Calculated properties

In<sub>3</sub>SbTe<sub>4</sub> (R-3m), H interstitial defect (H<sub>i</sub>) / r2SCAN+rVV10 / single-atom hydrogen binding energy in the host -0.77 eV / change in cell volume induced by one extra hydrogen atom 10.2 Å^3 / change in total magnetization of the cell upon insertion of one H atom 0.00 μB
CuTiS<sub>2</sub> (R3m) / r2SCAN (remark: the magnetic order is undecided) / magnetic moment per atom 0.06 μB/atom